N vacancy in an m-HfO2(001) stack contacted on both sides by TiN(111) electrodes, 1.1 angstrom beneath interface no. 1 within the electrode, bonding partners 6 Ti, 6.3×10¹³ per square centimetre | LAK (remark: one site in one model; not checked against measurements) | formation energy at the Fermi energy of the electrode, using the N2 molecule as the chemical potential reference: 3.37 eV
interstitial N in a stack of monoclinic ZrO2(010) between TiN(001) electrodes with 5.5 extra O per nm², interface 1, 0.7 Å from the electrode's surface plane, 9.2×10¹³ /cm² | LAK (remark: one site in one model; includes a wider rearrangement of the stack; not checked against measurements) | formation energy at the Fermi energy of the electrode, using the N2 molecule as the chemical potential reference: 1.41 eV